DFT-r2SCAN predicts that Au7Mg (Fm-3m, cubic) has an incompressibility of 140 GPa.

DFT-r2SCAN predicts that AlGaLa4 (C2/m, monoclinic) has an incompressibility of 36 GPa.

DFT-r2SCAN predicts that Cu4Ni4Pt (I4/mmm, tetragonal) has an incompressibility of 188 GPa.

r2SCAN+rVV10 predicts that Ba3BiSb (P21/c, monoclinic) has an incompressibility of 23 GPa.